According to HSE, orthorhombic HgNiRb3KO4 in Amm2 has a highest spin magnetic moment among all atomic sites of 1.418 μ_B.
At the GGA-PBE level, a neutral Cu vacancy in AlCu2InO4 in P-3m1 (32-atom cell) shows a highest spin magnetic moment among all atomic sites of 0.133 μ_B.
At the SCAN level, the (11-20) surface plane of hexagonal VCsBr3 in P6_3/mmc (thickness t = 7.5 Å) (remark: not the ground state) shows a highest spin magnetic moment among all atomic sites of 2.635 μ_B.
At the LDA level, trigonal ZnMnS2 in P3m1 (remark: not the ground state) shows a highest spin magnetic moment among all atomic sites of 4.411 μ_B.
According to r²SCAN, a neutral vacancy on the phosphorus sublattice (site 2 of 2) in orthorhombic Al5P2As2Sb in Imm2 (30-atom simulation cell) has a highest spin magnetic moment among all atomic sites of 0.048 μ_B.
At the r2SCAN+D4 level, the (0001) surface plane of trigonal Bi2Mg2Eu in P-3m1 (thickness t = 15.3 Å) shows a highest spin magnetic moment among all atomic sites of 6.589 μ_B.
According to HSE, neutral indium on the antimony site in trigonal InSb in P3m1 (36-atom simulation cell) has a highest spin magnetic moment among all atomic sites of 0.000 μ_B.
At the BLYP level, CuInF4 in Cmmm shows a highest spin magnetic moment among all atomic sites of 0.153 μ_B.